Computed values

According to r2SCAN meta-GGA, SrUO4 in Pbcm has a mean phonon frequency (Sr) of 120 cm-1, a mean phonon frequency (U) of 163 cm-1 and a mean phonon frequency (O) of 368 cm-1.

At the r2SCAN+rVV10 level, triclinic BaAu<sub>2</sub>SiSe<sub>3</sub>S in P1, triclinic shows a mean phonon frequency (Ba) of 67 cm-1, a mean phonon frequency (Au) of 73 cm-1, a mean phonon frequency (Si) of 364 cm-1, a mean phonon frequency (Se) of 151 cm-1 and a mean phonon frequency (S) of 251 cm-1.

At the r2SCAN meta-GGA level, trigonal SrCa<sub>2</sub>N<sub>2</sub> in P-3m1, trigonal shows a mean phonon frequency (Sr) of 104 cm-1, a mean phonon frequency (Ca) of 218 cm-1 and a mean phonon frequency (N) of 329 cm-1.

At the r2SCAN meta-GGA level, CuMnGaSe3 in Cm shows a mean phonon frequency of 152 cm-1, a Debye temperature of the mean phonon frequency of 292 K, a widest phonon gap of 0 cm-1, a zero point energy of 28.3 meV/atom and an isochoric specific heat at 298 K of 0.334 J/(g K).

At the r2SCAN+U level, cubic NaTl<sub>2</sub>CrF<sub>6</sub> in Fm-3m, cubic shows a mean phonon frequency (Na) of 204 cm-1, a mean phonon frequency (Tl) of 49 cm-1, a mean phonon frequency (Cr) of 334 cm-1 and a mean phonon frequency (F) of 259 cm-1.

At the r2SCAN+U level, cubic Be<sub>3</sub>Mn<sub>4</sub>Ge<sub>3</sub>O<sub>12</sub>S in P-43n, cubic shows a mean phonon frequency (Be) of 660 cm-1, a mean phonon frequency (Mn) of 192 cm-1, a mean phonon frequency (Ge) of 304 cm-1, a mean phonon frequency (O) of 490 cm-1 and a mean phonon frequency (S) of 240 cm-1.

At the r2SCAN meta-GGA level, monoclinic LiSrGaN<sub>2</sub> in C2/m, monoclinic shows a mean phonon frequency (Li) of 444 cm-1, a mean phonon frequency (Sr) of 131 cm-1, a mean phonon frequency (Ga) of 224 cm-1 and a mean phonon frequency (N) of 443 cm-1.

At the r2SCAN+rVV10 level, cubic InTe in Fm-3m, cubic shows a mean phonon frequency (In) of 80 cm-1 and a mean phonon frequency (Te) of 84 cm-1.

At the r2SCAN meta-GGA level, cubic Fe<sub>7</sub>Pt in Im-3m, cubic shows a mean phonon frequency (Fe) of 218 cm-1 and a mean phonon frequency (Pt) of 140 cm-1.

According to r2SCAN meta-GGA, InAl2P3 in Cc has a mean phonon frequency (In) of 124 cm-1, a mean phonon frequency (Al) of 307 cm-1 and a mean phonon frequency (P) of 301 cm-1.

According to r2SCAN+U, rutile VO<sub>2</sub> has a mean phonon frequency (V) of 282 cm-1 and a mean phonon frequency (O) of 434 cm-1.

At the r2SCAN meta-GGA level, trigonal SrMg<sub>2</sub>N<sub>2</sub> in P-3m1, trigonal shows a mean phonon frequency (Sr) of 137 cm-1, a mean phonon frequency (Mg) of 324 cm-1 and a mean phonon frequency (N) of 411 cm-1.

At the r2SCAN meta-GGA level, orthorhombic La<sub>2</sub>WN<sub>4</sub> in Fddd, orthorhombic shows a mean phonon frequency (La) of 126 cm-1, a mean phonon frequency (W) of 196 cm-1 and a mean phonon frequency (N) of 475 cm-1.

At the r2SCAN meta-GGA level, cubic MgCr<sub>5</sub>Se<sub>8</sub> in F-43m, cubic shows a mean phonon frequency (Mg) of 252 cm-1, a mean phonon frequency (Cr) of 205 cm-1 and a mean phonon frequency (Se) of 147 cm-1.

According to r2SCAN meta-GGA, orthorhombic LaRhGe<sub>2</sub> in Cmcm, orthorhombic has a mean phonon frequency (La) of 101 cm-1, a mean phonon frequency (Rh) of 151 cm-1 and a mean phonon frequency (Ge) of 154 cm-1.

At the r2SCAN meta-GGA level, tetragonal LaRu<sub>2</sub>Al<sub>2</sub>B in P4/mmm, tetragonal shows a mean phonon frequency (La) of 106 cm-1, a mean phonon frequency (Ru) of 186 cm-1, a mean phonon frequency (Al) of 284 cm-1 and a mean phonon frequency (B) of 530 cm-1.

At the r2SCAN meta-GGA level, monoclinic HgMoO<sub>4</sub> in C2/c, monoclinic shows a mean phonon frequency (Hg) of 96 cm-1, a mean phonon frequency (Mo) of 271 cm-1 and a mean phonon frequency (O) of 438 cm-1.

At the r2SCAN+U level, monoclinic TiV<sub>3</sub>O<sub>9</sub> in Cc, monoclinic shows a mean phonon frequency (Ti) of 260 cm-1, a mean phonon frequency (V) of 394 cm-1 and a mean phonon frequency (O) of 402 cm-1.

According to r2SCAN+U, rhombohedral Mg<sub>2</sub>MnSnO<sub>6</sub> in R3, rhombohedral has a mean phonon frequency (Mg) of 340 cm-1, a mean phonon frequency (Mn) of 337 cm-1, a mean phonon frequency (Sn) of 211 cm-1 and a mean phonon frequency (O) of 465 cm-1.

According to r2SCAN meta-GGA, tetragonal Y<sub>5</sub>Al<sub>3</sub>C<sub>4</sub> in P4/mbm, tetragonal has a mean phonon frequency (Y) of 165 cm-1, a mean phonon frequency (Al) of 275 cm-1 and a mean phonon frequency (C) of 456 cm-1.

According to r2SCAN+U, K2MnF6 in P63mc has a mean phonon frequency (K) of 119 cm-1, a mean phonon frequency (Mn) of 386 cm-1 and a mean phonon frequency (F) of 303 cm-1.

At the r2SCAN meta-GGA level, AgZn3(CO3)4 in C2 shows a mean phonon frequency of 538 cm-1, a Debye temperature of the mean phonon frequency of 1032 K, a widest phonon gap of 276 cm-1, a zero point energy of 100.1 meV/atom and an isochoric specific heat at 298 K of 0.585 J/(g K).

At the r2SCAN+rVV10 level, KAuSe2 in P4/mbm shows a mean phonon frequency (K) of 108 cm-1, a mean phonon frequency (Au) of 111 cm-1 and a mean phonon frequency (Se) of 145 cm-1.

According to r2SCAN meta-GGA, CuPt-ordered Ga2AsP in R3m has a mean phonon frequency (Ga) of 179 cm-1, a mean phonon frequency (As) of 194 cm-1 and a mean phonon frequency (P) of 309 cm-1.

At the r2SCAN meta-GGA level, monoclinic Ca<sub>2</sub>GaIrO<sub>6</sub> in P2<sub>1</sub>/c, monoclinic shows a mean phonon frequency of 335 cm-1, a Debye temperature of the mean phonon frequency of 643 K, a widest phonon gap of 71 cm-1, a zero point energy of 62.3 meV/atom and an isochoric specific heat at 298 K of 0.450 J/(g K).

At the r2SCAN+U level, NASICON-type MnTi<sub>4</sub>(PO<sub>4</sub>)<sub>6</sub> shows a mean phonon frequency (Mn) of 150 cm-1, a mean phonon frequency (Ti) of 334 cm-1, a mean phonon frequency (P) of 645 cm-1 and a mean phonon frequency (O) of 507 cm-1.

At the r2SCAN+rVV10 level, rhombohedral Cs<sub>3</sub>Ac<sub>3</sub>ThSe<sub>8</sub> in R-3m, rhombohedral shows a mean phonon frequency (Cs) of 56 cm-1, a mean phonon frequency (Ac) of 83 cm-1, a mean phonon frequency (Th) of 98 cm-1 and a mean phonon frequency (Se) of 121 cm-1.

According to r2SCAN+rVV10, AgMn2GeTe4 in I-42m has a mean phonon frequency of 115 cm-1, a Debye temperature of the mean phonon frequency of 221 K, a widest phonon gap of 45 cm-1, a zero point energy of 21.5 meV/atom and an isochoric specific heat at 298 K of 0.241 J/(g K).

At the r2SCAN meta-GGA level, skutterudite CeRu4As12 shows a mean phonon frequency (Ce) of 72 cm-1, a mean phonon frequency (Ru) of 205 cm-1 and a mean phonon frequency (As) of 193 cm-1.

According to r2SCAN meta-GGA, Ag3GeF7 in Cm has a mean phonon frequency (Ag) of 84 cm-1, a mean phonon frequency (Ge) of 301 cm-1 and a mean phonon frequency (F) of 299 cm-1.

According to r2SCAN+rVV10, K2Na(CO3)(HCO3)·2H2O in Pnma has a mean phonon frequency (K) of 129 cm-1, a mean phonon frequency (Na) of 193 cm-1, a mean phonon frequency (H) of 1670 cm-1, a mean phonon frequency (C) of 995 cm-1 and a mean phonon frequency (O) of 452 cm-1.

According to r2SCAN+rVV10, orthorhombic Ba<sub>2</sub>BiMnS<sub>5</sub> in Cmc2<sub>1</sub>, orthorhombic has a mean phonon frequency (Ba) of 87 cm-1, a mean phonon frequency (Bi) of 74 cm-1, a mean phonon frequency (Mn) of 187 cm-1 and a mean phonon frequency (S) of 192 cm-1.